Computed values

a shorted capacitor of polar (Pca21) Hf0.5Zr0.5O2 (001) between Mo(110) electrodes, 8 cation planes thick, ordered alloy, bcc Mo strained to fit the film, abrupt single-domain model, polarization counted from cubic fluorite, polarized from bottom to top, with one added H atom between cation planes 6 and 7 from the bottom, one per 79 Å², neutral cell by r2SCAN+rVV10 (remark: not checked against measurements) → relaxed separation between the added H and the closest Zr 2.42 angstrom, relaxed separation between the added H and the closest O 0.97 angstrom, relaxed separation between the added H and the closest Hf 2.64 angstrom